Calculated properties

Task: estimate the HISS result for an interstitial Zn atom in Si-I (total magnetization (μB): 1 for q = +1, 0 for q = 0).
Answer: mass-weighted atomic displacement between the relaxed +1 and 0 charge states 0.26 amu^½ Å and maximum ionic displacement between the +1 and 0 charge states 0.01 Å

Task: estimate the LC-ωPBE-D3(BJ)/SMD//B3LYP-D4 result for H2O2 + GeH(OH)(GeH3)2 → H2O + GeH(OOH)(GeH3)2 (in water) (undissociated species, c = 1 mol/L, pure H2O as implicit solvent only) (remark: checked against only a few measurements).
Answer: free-energy change ΔG from reactants to products at 25 °C 6.6 kJ/mol

Task: estimate the r2SCAN+rVV10 result for Sc-doped wurtzite AlN with Sc on 8.33% of cation sites (single-domain (0001) epitaxial film, +3% biaxial strain, alloy modeled by one Al44Sc4N48 SQS) (remark: not checked against measurements).
Answer: elastic modulus C11 331 GPa, elastic modulus C12 108 GPa, elastic modulus C13 113 GPa, elastic modulus C33 245 GPa and elastic modulus C44 129 GPa

Task: estimate the r2SCAN ΔSCF on r2SCAN+rVV10 geometries result for an N atom (in C2H6NSi; bonded to 2 C and Si; accepting an H bond from O) of the adsorbed product of the step O-SiH(NMe2)2* → O-SiH(NMeCH2)* + HNMe2 (earlier: SiH(NMe2)3 binds at O-H and loses NMe2 as HNMe2) on α-cristobalite SiO2(101) with 4.9 Q³ silanols/nm² (adsorption density 0.61 nm⁻²) (remark: not checked against measurements; the product may have lower forms).
Answer: E_B(N 1s) − E_B(N 1s, N bonded to 2 C and Si in gas-phase SiH(NMe2)3) 0.67 eV, initial-state N 1s CLS (ref.: N bonded to 2 C and Si in gas-phase TDMAS, SiH(NMe2)3) 1.41 eV and final-state (screening) part of the N 1s shift (relative to N bonded to 2 C and Si in gaseous SiH(NMe2)3) -0.74 eV

Task: estimate the r2SCAN+rVV10 result for a Pbcn HfO2 (111) slab in vacuum (4 cation layers) (indices defined for lattice constants 4.9, 5.7, 5.2 Å, nothing adsorbed) (remark: not checked against measurements; it may have no barrier to the lower form; only metastable; the k-mesh can miss a band edge).
Answer: EA (bulk band edge, mean of both faces) 2.47 eV

Q: What does scalar-relativistic PBE0 give for the Mo–Cd pair (neutral atoms, isolated) (lowest state found, referenced to the free atoms) (remark: not checked against measurements)?
A: The interaction energy at a separation of 1.4 Å is 43.93 eV, the interaction energy at a separation of 1.5 Å is 30.46 eV, the interaction energy at a separation of 1.6 Å is 20.98 eV, the interaction energy at a separation of 1.8 Å is 10.06 eV, the interaction energy at a separation of 2 Å is 4.524 eV and the interaction energy at a separation of 2.2 Å is 1.820 eV.

Q: What does DFT-r2SCAN give for an In atom (bonded to 5 O; 3.83 Å from the defect) at an O vacancy (charge +2; the missing O was bonded to 2 In and 1 Ga; nearest metals In at 2.0 Å, In at 2.2 Å, Ga at 2.3 Å, In at 3.6 Å and Zn at 3.8 Å) in amorphous 10:1:1 indium-gallium-zinc oxide (remark: such values missed their lab check, which had only other elements; a learned potential made the glass; includes a lasting rearrangement of the glass)?
A: The C_Q(¹¹⁵In) is 182 MHz and the EFG asymmetry parameter η is 0.42.

Task: estimate the r2SCAN ΔSCF on r2SCAN+rVV10 geometries result for a surface Co atom (bonded to 9 Co, and to C and N of the adsorbate; level with the adsorbate-free surface's top heavy atom) beside the adsorbed product of the step aniline → NHPh* + H* (aniline dissociates at a bond to H) on adsorbate-free Co (0001) facet (adsorption density 1.19 nm⁻²) (remark: its lab check passed, but had no case like this; the product may have lower forms; about the mean of a spin-split line).
Answer: Co 2p3/2 CLS relative to the substrate component -0.07 eV, initial-state Co 2p3/2 chemical shift referenced to the substrate signal -0.01 eV and final-state term of ΔE_B(Co 2p3/2) relative to the substrate peak -0.06 eV

Q: What does LAK on r2SCAN geometries give for an O atom (neighbours Ga at 1.85 Å (which has 4 O), Ga at 1.90 Å (4 O), Zn at 2.16 Å (4 O), Ga at 2.17 Å (4 O); 2.48 Å from the defect) at an O vacancy holding one H (charge 0; as H on metal; the missing O was bonded to 2 Ga and 1 Zn; nearest metals Ga at 1.8 Å, Zn at 2.0 Å, Ga at 2.2 Å, Ga at 2.6 Å and Ga at 2.8 Å) in a-Ga-Zn-O (cation ratio Ga:Zn = 5:1) (remark: a learned potential made the glass; this form is never the stable one in HSE06)?
A: The l = 0 component of the spin population in the atom's PAW augmentation sphere is 0.006 electrons and the p component of the local spin magnetization in the PAW sphere is 0.033 electrons.

Task: estimate the HSE06 on r2SCAN geometries result for a Zn atom (bonded to 4 O; 2.46 Å from the defect) at interstitial H (charge -1; as a hydroxyl; nearest metals Zn at 2.3 Å, Zn at 2.4 Å, Zn at 2.5 Å, In at 2.5 Å and Zn at 2.7 Å) in amorphous 2:1:3 indium-gallium-zinc oxide (remark: such values missed their lab check; a learned potential made the glass; it may ionize in a larger cell; metals trap two of the electrons, and in HSE06 such forms are almost never as stable as charge +1; includes a lasting rearrangement of the glass).
Answer: ⁶⁷Zn quadrupolar coupling constant C_Q 39.5 MHz

Q: What does r2SCAN+rVV10 give for orthorhombic Pca2_1 Hf0.5Zr0.5O2 with Y and Ti on 12.5% and 6.25% of the cation sites and compensating V_O on 3.12% of the O sites (mechanically free, single Hf13Zr13Y4Ti2O62 SQS, monodomain, long axis as 1, polarization as 3, sign of P taken from the fluorite reference)?
A: The electronic (clamped-ion) part of the piezoelectric coefficient e33 is 0.46 C m⁻², the internal-strain part of the piezoelectric stress constant e33 is -1.14 C m⁻² and the unrelaxed-ion elastic constant C33 is 438 GPa.

Q: What does HISS give for N on O's site in amorphous In-Ga-Zn oxide (In:Ga:Zn = 4:1:1) (at an O site originally bonded to In at 2.07 Å, In at 2.10 Å, In at 2.23 Å) (remark: a learned potential made the glass; not checked against measurements, and a related check on crystals missed; one site in one model)?
A: The reaction energy ΔE for V_O (charge 0) + ½N2 → filled site (charge -1) with E_F at the conduction band minimum (negative if favourable) is 0.79 eV and the reaction energy ΔE for V_O (charge +2) + ½N2 → filled site (charge -1) with E_F at the conduction band minimum (negative if favourable) is 0.71 eV.

Q: What does RPBE//rev-vdW-DF2 give for the reaction H2O* → OH* + H* on Ru(10-15) precovered with 1.8 acac per nm² (1.69 nm² cell, acac: acetylacetonate) (remark: the barrier may be far too high, as the path may not begin at the reactant's lowest pose)?
A: The energy barrier for the surface reaction from the adsorbed initial state is 1.08 eV and the reverse barrier referenced to the products adsorbed separately is 1.65 eV.

Task: estimate the DFT-HSE06 result for an interstitial Na atom in B-Ta2O5 (chemical potentials referenced to the elemental phases) (remark: a lower state may be missing; not checked against measurements).
Answer: formation energy for E_F in the middle of the band gap -1.83 eV, most stable charge state with the Fermi level at midgap 1 e, formation energy at the VBM for charge state +1 -4.21 eV and formation energy at the VBM for charge state 0 0.45 eV

Q: What does CCSD(T)//ωB97X-D3(BJ) give for gas-phase dissociative attachment (e + CH3CO → CH3⁻ + CO) (parent molecule: acetyl radical) (remark: not checked against measurements)?
A: The 0 K thermochemical threshold energy is 0.31 eV.

Q: What does LAK on r2SCAN geometries give for an O atom (bonded to 2 In, 1 Ga and 1 Zn; 3.13 Å from the defect) at an O vacancy (charge +2; the missing O was bonded to 2 In and 1 Ga; nearest metals Ga at 2.4 Å, In at 2.5 Å, In at 2.5 Å, Ga at 3.0 Å and Zn at 3.1 Å) in InGaZnO4 in the amorphous phase (remark: such values missed their lab check; a learned potential made the glass)?
A: The nuclear quadrupole coupling constant C_Q of ¹⁷O is -3.33 MHz.

Task: estimate the PBE0-D3(BJ)/SMD//B3LYP-D4 result for the wet-etch step in which aqueous HF2⁻ breaks the Al-N bond of the AlN cluster model Al(OH)2(H2O)-NHAl(OH)2(H2O) (extra explicit waters: 3, etchant: 1 M, path: new group binds to the metal first) (remark: this method missed its lab check; the change with temperature is unreliable; the metal has fewer neighbors than in many solids, so may react far more easily than its film; the metal may hold too few waters; ωB97M-V's barriers on metals are below measured ones; forms with a further bridge, which can be much lower, were left out).
Answer: decadic logarithm of the Eyring–Polanyi rate per bond in s⁻¹ at 80 °C with etchant at 1 mol dm⁻³ 6.2

Task: estimate the B2GP-PLYP-D3(BJ)//ωB97X-D3(BJ) result for the gas-phase dissociative electron attachment e⁻ + Si(iPr)F2 → SiF2⁻ + iPr (remark: not checked against measurements).
Answer: 0 K thermochemical threshold energy 1.22 eV

Task: estimate the DFT-r2SCAN result for an O atom (bonded to 2 In, 1 Ga and 1 Zn; 3.43 Å from the defect) at an O vacancy (charge 0; the missing O was bonded to 3 In; nearest metals In at 1.3 Å, In at 1.9 Å, In at 2.6 Å, In at 3.6 Å and Zn at 3.8 Å) in amorphous 3:1:2 indium-gallium-zinc oxide (remark: such values missed their lab check; a learned potential made the glass).
Answer: nuclear quadrupole coupling constant C_Q of ¹⁷O -3.85 MHz and EFG asymmetry parameter η 0.74

Task: estimate the r2SCAN + Landauer transport result for S on the Sc site at the Σ5 (210)[001] symmetric tilt grain boundary of L1_2 Al3Sc (GB solute coverage = 0.89 atoms nm⁻²) (remark: this method missed its lab check on pure metals' clean boundaries; may not be converged).
Answer: excess specific resistance relative to the clean boundary 0.39 fΩ m², specific resistance 1.93 fΩ m², R̄ 52.6 % and Landauer conductance per unit area 0.2729 ×10¹⁵ S/m²

Q: What does ωB97M-V//ωB97X-D3(BJ) give for the gas-phase dissociation SnCl4(PH3)⁺ (in loosely held pieces) → SnCl4⁺ + PH3 (remark: not checked against measurements; DFT may falsely share the charge between the ion's pieces)?
A: The D(0 K) is 2.10 eV.

Q: What does r2SCAN+rVV10//rev-vdW-DF2 give for cyclo[C(CHC)CHCHCHCH]* + O* → cyclo[C(CC)CHCHCHCH]* + OH* on Mo(110) (remark: the same calculation in rev-vdW-DF2 missed its lab check)?
A: The E_a relative to separately adsorbed reactants is 1.97 eV.

Task: estimate the LAK + Landauer transport result for Mg substituting for Ni at the (110) twin boundary in MnP-type NiSi (1.47 solute atoms per nm²) (remark: the same calculation in r2SCAN missed its lab check on pure metals' clean boundaries; may not be converged).
Answer: excess specific resistance relative to the clean boundary 0.040 fΩ m², specific resistance 1.23 fΩ m², R̄ 42.4 % and Landauer conductance per unit area 0.3452 ×10¹⁵ S/m²

Task: estimate the r2SCAN molecular dynamics result for one impact of a neutral 14.3 eV Xe atom on uncovered Pt(111) substrate (45° off-normal incidence, aimed along a line 1.31 Å from one top-layer Pt atom and 1.61 Å from another, substrate temperature 0 K, depths relative to the highest substrate atom, negative above it) (remark: one trajectory, not a mean).
Answer: kinetic energy of the substrate at t = 90.4 fs 0.99 eV, kinetic energy of the substrate at t = 94.1 fs 1.51 eV, kinetic energy of the substrate at t = 131.2 fs 3.58 eV, kinetic energy of the substrate at t = 188.6 fs 2.38 eV, kinetic energy of the substrate at t = 245.5 fs 1.83 eV and kinetic energy of the substrate at t = 283.6 fs 2.25 eV

Task: estimate the r2SCAN+rVV10 result for Mg-doped polar orthorhombic Hf0.5Zr0.5O2 (Pca2₁) with Mg on 6.25% of cation sites and charge-compensating vacancies on 3.12% of O sites (fully relaxed at zero stress, one Hf15Zr15Mg2O62 special quasirandom structure, uniform switching path that exchanges the polar and spacer layers) (remark: this method missed its lab check; real films switch at far lower fields).
Answer: intrinsic coercive field from the maximum slope of the switching path, forward 9.2 MV/cm and intrinsic coercive field from max. dE/dP along the path, backward switching 5.2 MV/cm

Q: What does ωB97M-V//ωB97X-D3(BJ) give for the gas-phase dissociative ionization e⁻ + SiH3(vinyl) → SiH3⁺ + C2H3 + 2 e⁻ (remark: not checked against measurements)?
A: The 0 K thermochemical threshold energy is 12.10 eV.

Task: estimate the TASK on r2SCAN+rVV10 geometries result for a short-circuited metal-ferroelectric-metal capacitor of P4mm PbTiO3(001) with SrO-terminated SrRuO3(001) as the metal (17 cation planes thick, ending in TiO2, cubic perovskite SrRuO3 strained to fit the film, abrupt single-domain model, with Zr in place of all the outermost cations at its top interface, at the bottom electrode) (remark: the same calculation in r2SCAN+rVV10 missed its lab check; sensitive to spin; a band edge is near the Fermi level in r2SCAN+rVV10, so carriers may spill into the film; carriers spilled into the film in r2SCAN+rVV10, so barriers and fields reflect a pinned band edge, not the interface; includes any change in the interface's bonding).
Answer: change in electron Schottky barrier height on polarization reversal (P away from minus toward the electrode) 2.44 eV

Task: estimate the rev-vdW-DF2 result for RuCl2(CO) adsorbed on Al-terminated RuAl(100).
Answer: net Bader charge of the adsorbate -2.89 e, work function shift on adsorption at 1 adsorbate per 1.07 nm² 1.25 eV and top harmonic vibrational frequency of the adsorbed species 1531 1/cm

Q: What does HSE06 on r2SCAN+rVV10 geometries give for a polar o-phase (Pca21) ZrO2 (011) film with 6 layers of metal ions and vacuum on both sides (polar axis along c, 3 H2O adsorbed on each surface and 1 H⁺ transferred from the positive to the negative surface per 38 Å² cell) (remark: not checked against measurements)?
A: The surface formation energy (mean of both faces, relative to the crystal and free H2O at 0 K) is -0.03 J/m², the energy with respect to the bulk monoclinic (P21/c) phase and isolated H2O at 0 K is 49.6 meV per cation and the E_rel of the parent crystal (reference: bulk monoclinic P21/c) is 62.7 meV per cation.

Q: What does ωB97M-V//ωB97X-D3(BJ) give for the gas-phase dissociation TaCl2(NMe2)⁻ → TaCl(NMe2)⁻ + Cl (remark: not checked against measurements; a ground state's spin is unsure)?
A: The D(0 K) is 4.96 eV.

Task: estimate the scalar-relativistic r2SCAN result for the N–Kr pair (neutral atoms, isolated) (lowest-energy spin-unrestricted solution found).
Answer: N↑ − N↓ at 1.8 Å separation 1, N↑ − N↓ at 2 Å separation 3, N↑ − N↓ at 2.2 Å separation 3, N↑ − N↓ at 2.4 Å separation 3, N↑ − N↓ at 2.6 Å separation 3 and N↑ − N↓ at 2.8 Å separation 3

Task: estimate the DFT-r2SCAN result for an O atom (bonded to 1 In and 3 Zn; 3.41 Å from the defect) at an O vacancy holding two H (charge 0; as two H on metals; the missing O was bonded to 3 In and 1 Zn; nearest metals In at 2.0 Å, In at 2.5 Å, Zn at 2.5 Å, In at 2.7 Å and In at 2.8 Å) in amorphous In-Ga-Zn oxide (In:Ga:Zn = 5:1:3) (remark: such values missed their lab check; a learned potential made the glass; includes a lasting rearrangement of the glass).
Answer: nuclear quadrupole coupling constant C_Q of ¹⁷O 3.00 MHz and EFG asymmetry parameter η 0.38